When cubic Si(110) on a tetragonal Bi2MgO6(110) substrate is calculated with r2SCAN+rVV10, the work of separation is 4.62 J/m², the shortest distance across is 1.59 Å and the interface dipole is -1.78 eV.

When R-3m CuCrO2(1-102) on Fm-3m PbS(100) is calculated with r2SCAN+rVV10 with HSE06 band edges, the valence offset (film less substrate) is -0.768 eV and the conduction offset (film less substrate) is 2.05 eV.

When Pnma CuSbS2(001) on Pmn21 Cu2CdSiS4(010) is calculated with r2SCAN+rVV10 with HSE06 band edges, the valence offset (film less substrate) is 0.226 eV and the conduction offset (film less substrate) is -0.492 eV.

We ran r2SCAN+rVV10 with HSE06 band edges on cubic SiGe(110) with an orthorhombic La2TiO5(001) overlayer and found that its valence offset (film less substrate) is -3.66 eV and its conduction offset (film less substrate) is 0.424 eV.

When Pm-3m LaAlO3(110) on Pnma Sb2S3(101) is calculated with r2SCAN+rVV10 with HSE06 band edges, the valence offset (film less substrate) is -1.66 eV and the conduction offset (film less substrate) is 1.42 eV.

We ran r2SCAN+rVV10 with HSE06 band edges on monoclinic BiVO4(11-1) with a monoclinic MgMoO4(010) overlayer and found that its valence offset (film less substrate) is -0.858 eV and its conduction offset (film less substrate) is 1.12 eV.

We ran r2SCAN+rVV10 on P-6m2 NbN(10-10) on Cmcm CaPtO3(011), fit 2 (remark: this method failed a lab check: work of separation) and found that its work of separation is 1.65 J/m².

When tetragonal Sn(110) on a tetragonal TiAl(110) substrate is calculated with r2SCAN+rVV10, the work of separation is 2.03 J/m², the shortest distance across is 2.78 Å and the contact potential is 0.362 eV.

When R-3m RbYS2(11-20) on Fd-3m Si(100), fit 2 is calculated with r2SCAN+rVV10, the work of separation is 1.00 J/m², the shortest distance across is 2.23 Å and the interface dipole is -2.33 eV.

When an InAs/AlSb heterostructure on a (001) InP0.6875Sb0.3125 substrate is calculated with HSE06 with spin–orbit coupling, the electron barrier from the first layer into the second is 1.35 eV, the hole barrier from the first layer into the second is -0.231 eV, the calculated first layer's gap is 0.300 eV and the calculated second layer's gap is 1.42 eV. In experiments on the interface of AlSb with InAs, the conduction band offset is 1.35 eV (AlSb's edge is the higher, InAs Gamma minimum to AlSb X minima) and the valence band offset is 0.13 eV (in size).

When tetragonal In(001) on a tetragonal NbRu(101) substrate is calculated with r2SCAN+rVV10, the work of separation is 2.45 J/m², the shortest distance across is 2.77 Å and the contact potential is -0.469 eV.

We ran r2SCAN+rVV10 on I4/m Ti5Se4(110) on Fm-3m Co(100) and found that its work of separation is 1.77 J/m², its shortest distance across is 2.39 Å and its contact potential is -0.821 eV.

We ran r2SCAN+rVV10 on rock salt-type VN(001) covered by In(101) and found that its work of separation is 0.990 J/m², its work of adhesion (at most twice the metal's surface energy) is 0.987 J/m², its contact angle is 24.3 degrees and its spacing is 2.66 Å.

We ran r2SCAN+rVV10 on tetragonal BaTe2(112) on a trigonal HfSe2(0001) substrate and found that its work of separation is 0.359 J/m², its shortest distance across is 3.32 Å and its interface dipole is -1.01 eV.

We ran r2SCAN+rVV10 on tetragonal In(001) on a tetragonal V5Si3(100) substrate and found that its work of separation is 2.88 J/m², its shortest distance across is 2.73 Å and its contact potential is 0.360 eV.

When cubic AlP(110) on a hexagonal MoS2(0001) substrate is calculated with r2SCAN+rVV10, the work of separation is 0.249 J/m², the shortest distance across is 3.30 Å and the interface dipole is -0.0639 eV.